PBEsol on rescaled r2SCAN geometries predicts that an added carbon atom in amorphous Ti35Al15N50 (one supercell, rate-limiting saddle of the lowest-barrier percolating path, N at 1.90 Å and Ti at 1.94, 2.15 and 2.19 Å nearby, without ZPE) (remark: not checked against measurements; for H in metallic glasses such barriers are mostly above the measured ones; a learned potential made the glass) has a permeation activation energy E_perm per atom, with bulk diamond as carbon reference of 2.57 eV.

PBEsol on rescaled r2SCAN geometries predicts that an added carbon atom in amorphous Ru37Ta37N26 (mean of the supercells, without zero-point correction) (remark: not checked against measurements; an unconverged hop may be higher; a cell of the glass isn't fully settled; the settled glass's own saddles weren't calculated, which makes the barrier unsure; for H in metallic glasses such barriers are mostly above the measured ones; a learned potential made the glass) has a permeation activation energy E_perm per atom, with bulk diamond as carbon reference of 1.61 eV and an activation energy for diffusion of 2.06 eV.